Q: What does rVV10 give for Nb2OSe3 (space group P3m1)?
A: The V/N is 19.9 Å^3/atom.

Task: estimate the PET-OMAD-S (machine-learned potential) result for Zn3Mg3Se5Te (space group P3m1).
Answer: polycrystalline shear modulus in the Voigt-Reuss-Hill approximation 18.35 GPa, modulus of elasticity (Hill average) 49.10 GPa, elastic constant C11 78.72 GPa, elastic constant C12 36.50 GPa, elastic constant C13 33.04 GPa and elastic constant C33 91.15 GPa

Task: estimate the r2SCAN+SOC result for SrMgIn2Al (space group I-4m2).
Answer: calculated E_gap 0.00 eV

Q: What does r2SCAN give for ordered Rb0.5Cs0.5IO3 (space group Pm) (remark: without LO-TO splitting)?
A: The highest Γ-point phonon frequency is 798 cm^-1.